Computed values

Within GGA-PBEsol, a Rh(Co) center in manganese cobalt germanide MnCoGe [P6_3/mmc] (on 1 of 12 sublattice sites) is found to have a lattice constant a of 4.041 Å, a lattice constant c of 5.040 Å, a mean distance from the doped site to its 11 nearest neighbours of 2.591 Å and a change in volume per atom of 1.390 %.
Within HSEsol, the Mg6SSe5(0 1 0) surface [C2/m] (17.2 Å thick) is found to have an ionization energy of 5.54 eV.
Within AM05, Au is found to have a density of states within about 0.4 eV of the Fermi level of 0.290 states/eV per atom.
The (110) surface of TiWMoAl [F-43m] (4.4 Å film) was studied in HSE06, where its calculated band gap equals 0.00 eV.
Within r²SCAN, a (11-20)-oriented surface of PtNiAl3 intermetallic [P3m1] (4.1 Å thick) is found to have a surface energy of 1.71 J/m2.
Within GGA-PBEsol, the Bi2AgSe3Cl(0 1 0) surface [P2_1/m] (6.1 Å thick) is found to have an ionization energy of 5.42 eV.
Within r²SCAN+rVV10, a Ge(Mn) center (next to 4 Co and 4 Mn) in Mn2CoAl intermetallic [F-43m] (on 1 of 16 sublattice sites) is found to have a calculated gap between filled and empty levels of 0.000 eV.
Within GGA-PBEsol, the bismuth indium oxide BiInO3 [Pnma] is found to have a calculated widest gap near the Fermi level of 2.449 eV and a calculated gap between filled and empty levels of 2.449 eV.
Within GGA-PBEsol, a (1 0 0)-oriented surface of Ti5WZn2 intermetallic [I4/mmm] (9.0 Å thick) is found to have a work function of 4.38 eV.
Within r²SCAN, a (0 1 0)-oriented surface of TiV4Cr intermetallic [C2/m] (10.4 Å thick) is found to have a density of states within about 0.2 eV of the Fermi level of 1.314 states/eV per atom.
Ti2CoCu [Fm-3m] was studied in GGA-PBEsol, where its bulk modulus equals 172 GPa.
A (10-10)-oriented surface of calcium rhodium gallium germanide Ca3RhGa3Ge2 [P-62m] (5.9 Å thick) was studied in HSE06, where its calculated band gap equals 0.00 eV.
Within GGA-PBEsol, a slab cut parallel to the (001) plane of Ti2Nb intermetallic (thickness ≈ 13 Å, Hf substituted for the outermost Ti) is found to have a work function of 3.43 eV.
Within HSE06, the YSeF(11-20) surface [P6_3/mmc] (5.9 Å thick) is found to have a calculated band gap of 3.14 eV.
Within HSE06, a neutral B(i) center in RuCoNiAl intermetallic [I-4m2] (vs. pure elements, 32 atoms/cell) (remark: doubtful: it includes the strain energy of another functional's geometry) is found to have a defect formation energy of 0.74 eV.
Within r²SCAN, InAl2As2Sb [I-4m2] is found to have an energy of formation of -0.41 eV/atom.